DFT results

Task: estimate the LDA on r²SCAN+rVV10 geometries result for a free-standing (011) film of 6 cation layers cut from polar orthorhombic (Pca21) Hf0.5Zr0.5O2 (polar axis c, Hf and Zr in alternate planes, bare) (remark: not checked against measurements; includes the effect of the field from its faces' net charge; it may have no barrier to the lower form; only metastable).
Answer: surface excess energy per unit area relative to the parent crystal, averaged over both sides 2.001 J m-2 and excess energy over the monoclinic bulk crystal (space group P21/c) 823.6 meV per cation

Task: estimate the LDA on r²SCAN+rVV10 geometries result for an unsupported 8-cation-layer (011) slab cleaved from ferroelectric o-HfO2 (Pca21) (polar c axis, 1 O adsorbed as peroxide per 37 Å² cell on each surface) (remark: not checked against measurements; includes the effect of the field from its faces' net charge; it may have no barrier to the lower form; only metastable).
Answer: surface excess energy per unit area relative to the parent crystal and gaseous O2 at 0 K, averaged over both sides 1.844 J m-2 and energy measured from the monoclinic (P21/c) bulk and a reservoir of free O2 at 0 K 583.0 meV per cation

Task: estimate the one-shot HSE06 on r²SCAN+rVV10 orbitals and geometries result for a free-standing (101) film of 8 cation layers cut from polar orthorhombic (Pca21) ZrO2 (polar axis c, with 2 × (O replaced by 2 F) on each face per 37 Å² cell) (remark: not checked against measurements; includes the effect of the field from its faces' net charge; it may have no barrier to the lower form; only metastable).
Answer: surface excess energy per unit area, averaged over the top and bottom surfaces and referenced to the crystal and free HF and H2O at 0 K -0.279 J m-2, relative energy (references: monoclinic P21/c bulk, free HF and free H2O, 0 K) -18.3 meV per cation and reaction energy relative to the bare film per O replaced by 2 F, consuming HF and releasing H2O (negative if favorable) -2.383 eV